{"compound": "A-type La2O3", "system": "nearest-neighbor Al_La–Sr_La pair, charge -1, C1 but nearly Cs symmetry, local vibrational mode: the 2nd highest of 4, mostly of atoms other than the defect's Al", "method": "DFT-r2SCAN", "remark": "its lab check passed, but had no case like this", "change in harmonic vibrational frequency on ¹⁸O labelling of one ¹⁶O lying 1.80 Å from the Al of the defect [cm^-1]": -15.8}
{"compound": "C1 Si1", "space_group": "F-43m, cubic", "system": "substitutional O on the C site at the Si core of the Lomer edge dislocation, Burgers vector 1/2⟨110⟩, line along ⟨110⟩, glide plane (001), core structure: 5/7 ring, one defect per 12.3 Å of line", "method": "HSE06 on r2SCAN geometries", "remark": "the same calculation in r2SCAN missed its lab check in Si; the crystal between the cell's cores is strongly sheared", "defect–dislocation binding energy at EF = EV + 0.34 eV, positive for attraction [eV]": 1.52, "defect–dislocation binding energy at EF = EV + 2.18 eV, positive for attraction [eV]": 2.08}
{"compound": "Zn2SnO4 (P4122) with W on 6.25% of the Sn sites (7.7×10²⁰ cm⁻³)", "system": "periodic array of neutral dopants, at the undoped r2SCAN lattice, no spin-orbit coupling", "method": "DFT-r2SCAN", "remark": "the same calculation in HSE06 missed its lab check; the band is ill-defined, so it's taken as rigid; dopant states pin the Fermi level, so the carrier count is an estimate", "εF − εv [eV]": 2.977, "doping-induced increase in optical bandgap [eV]": 0.963}
{"compound": "adlayer of vtms on Al/Cu-terminated θ-CuAl2(101)", "system": "1.41 nm² cell, vtms: vinyltrimethylsilane, SiC5H12", "method": "rev-vdW-DF2", "eΦ at an adsorbate coverage of 2.8 per nm² [eV]": 4.03, "q_Bader per adsorbate (average, 2.8 nm⁻²) [e]": -1.20}
{"compound": "a-GaZnO (Ga:Zn = 1:2)", "system": "Zn atom (bonded to 4 O; 3.15 Å from the defect) at an O vacancy (charge +2; the missing O was bonded to 1 Ga and 2 Zn; nearest metals Zn at 2.3 Å, Zn at 2.6 Å, Ga at 2.9 Å, Zn at 3.1 Å and Zn at 3.1 Å)", "method": "HSE06 on r2SCAN geometries", "remark": "such values missed their lab check; a learned potential made the glass", "QCC C_Q for Zn-67 [MHz]": 22.7}
{"compound": "hafnon (HfSiO4)", "system": "nearest-neighbor F_O–Ti_Hf pair, charge 0, spin 1/2, about Cs symmetry, nucleus: O with 1 Si at 1.62 Å, 1 Ti at 2.01 Å and 1 Hf at 2.21 Å, 2.01 Å from the atom with the most spin", "method": "r2SCAN on HSE06 geometries", "remark": "in a test radical the isotropic part was over 25% off the all-electron value", "isotropic ¹⁷O HFCC [MHz]": 3.57, "A_dip(¹⁷O) (A∥ = A_iso + 2A_dip) [MHz]": -1.53}
{"compound": "a single Ta adatom on W(110) under 3% of biaxial compression", "method": "r2SCAN+rVV10", "closest W separation at the diffusion saddle point (lowest-barrier hop) [Å]": 2.47, "zTS − z_top(clean) for the lowest-barrier hop [Å]": 2.00, "q_Bader at the saddle point of the easiest hop [e]": 0.37, "magnitude of the adatom's Hirshfeld spin moment at the transition state of the lowest-barrier hop [Bohr magnetons]": 0.00}
{"compound": "gallium arsenide (GaAs)", "system": "nearest-neighbor C_As–Si_Ga pair, net charge 0 e", "method": "DFT-r2SCAN", "remark": "such values missed their lab check; one k-point can split like atoms by about 0.3 eV", "As 3d ΔBE (initial state, defective minus perfect crystal, 3-atom average at 3.0 Å from the defect center) [eV]": 0.28, "As 3d ΔBE (initial state, defective minus perfect crystal, 6-atom average at 4.1 Å from the defect center) [eV]": -0.06, "As 3d ΔBE (initial state, defective minus perfect crystal, 2-atom average at 4.8 Å from the defect center) [eV]": -0.07}